Simulation summary

* YV₃O₉ (C222₁): DFT (r2SCAN) calculated E_gap 2.72 eV
* Ag₂SnTe₂Se (Cmc2₁): hybrid DFT (HSE06) calculated E_gap 0.53 eV
* Cu₂SnSeS₂ (Cmc2₁): hybrid DFT (HSE06) calculated E_gap 0.81 eV
* AgCuHgGeS₄ (I4̄): hybrid DFT (HSE06) calculated E_gap 1.32 eV
* dolomite-type SrSn(BO₃)₂: DFT (r2SCAN) calculated E_gap 4.62 eV
* Nd2Pt2O7 (Fd-3m): hybrid DFT (HSE06) (remark: 4f levels left out) calculated E_gap 2.70 eV
* Ga₇Sn₈OsF₄₀ (P1̄): hybrid DFT (HSE06) calculated E_gap 2.50 eV
* Zn₄Ti₅SnO₁₆ (Cm): evGW0 calculated E_gap 5.03 eV
* CaB₂C₂ (I4/mcm): hybrid DFT (HSE06) calculated E_gap 0.98 eV
* RbAuO₂ (Cmcm): hybrid DFT (HSE06) calculated E_gap 3.29 eV
* Heusler Rh₂CuSn: DFT (r2SCAN) calculated E_gap 0.00 eV
* PdSe (P4₂/mbc): hybrid DFT (HSE06) calculated E_gap 0.92 eV [experiment: PdSe (P42/m): band gap = 0.2 eV (thermal gap)]
* Ba₈CoNb₇O₂₈ (Cm): hybrid DFT (HSE06) calculated E_gap 2.28 eV
* K4CaF6 (R-3c): hybrid DFT (HSE06) calculated E_gap 8.39 eV
* PtVO4 (Cmmm): hybrid DFT (HSE06) calculated E_gap 1.30 eV
* Ag8HgCd15Al8S32 (I-4): r²SCANh calculated E_gap 2.38 eV
* BiCu₁₆In₈Al₇Se₁₆S₁₆ (P1): r²SCANh calculated E_gap 1.59 eV
* Be₃₅NbO₃₆ (P1): hybrid DFT (HSE06) calculated E_gap 1.95 eV
* Li₂Ho₂Zn₁₅ (R3̄m): r²SCAN+rVV10 (remark: 4f levels left out) calculated E_gap 0.00 eV
* Ba3Sn2O7 (I4/mmm), start: r²SCAN: GW (G0W0@r²SCAN) calculated E_gap 4.06 eV
* Ba15YZr4Ti12O48 (Cm): hybrid DFT (HSE06) calculated E_gap 1.02 eV
* Cs₂KSb₂Br₉ (P3̄m1): hybrid DFT (HSE06) calculated E_gap 2.37 eV
* Ta₄CoC₂ (P3̄m1): DFT (r2SCAN) calculated E_gap 0.00 eV
* HgPt₂S₃ (R3̄m): hybrid DFT (HSE06) calculated E_gap 0.08 eV
* Mg₂V₃O₈ (P6₃mc): hybrid DFT (HSE06) calculated E_gap 2.41 eV
* MnGa₃₁Sb₂₄As₈ (Cm): r²SCAN+rVV10 calculated E_gap 0.00 eV
* TiNbSbO₆ (P1̄): r²SCANh calculated E_gap 3.30 eV
* WTe₄Cl₆ (C2/c): hybrid DFT (HSE06) calculated E_gap 0.82 eV
* YPd (Cmcm): DFT (r2SCAN) calculated E_gap 0.00 eV
* Ba₃Ag₄Au₄ (Immm): DFT (r2SCAN) calculated E_gap 0.00 eV
* CuCd₂GaSe₄ (I4̄2m): HSE06+D3 calculated E_gap 1.47 eV
* Ge3As2Se6 (R-3m): r²SCAN+rVV10 calculated E_gap 0.39 eV